First-principles data

DFT (PBE) run on GeSi7 in C2/m finished: calculated largest spacing between adjacent energy levels near the Fermi level = 0.644 eV, calculated occupied-unoccupied gap = 0.644 eV
PET-OMat-S (machine-learned potential) run on monoclinic ordered MgGe₀.₅Si₀.₅N₂ in P2₁, point defect Fe_{Si}, 1/4 substitution finished: substitution energy = 4.71 eV
DFT (PBEsol) run on Au in Fm-3m, (111) surface, 16.5 Å film finished: nearest-neighbor distance averaged over all atoms = 2.883 angstrom, vertical distance between the film's topmost and bottommost nuclei = 14.15 angstrom, separation of the closest pair of atoms = 2.881 angstrom
r2SCAN meta-GGA run on tetragonal CaMgSe₂ in P4/mmm finished: bulk modulus B_0 = 58 GPa
PET-OMat-S (machine-learned potential) run on (001)-oriented tetragonal ZrNi₄As₂ surface in P4₂/mnm, 7.4 Å thin film finished: surface energy γ = 1.59 J/m2
r2SCAN meta-GGA run on orthorhombic ordered W₀.₅Mo₀.₅Si₂ in Cmmm (remark: doubtful) finished: electronic DOS in a window of about ±0.2 eV centered on the Fermi energy = 0.068 states/eV per atom
WC run on rhombohedral ordered Ga₀.₈Al₀.₂P₀.₈As₀.₂ in R3m finished: electron band mass = 0.38 m_e
DFT (PBE) run on tetragonal BaSc₄Si₃ in P4/mmm finished: electronic DOS in a window of about ±0.4 eV centered on the Fermi energy = 0.764 states/eV per atom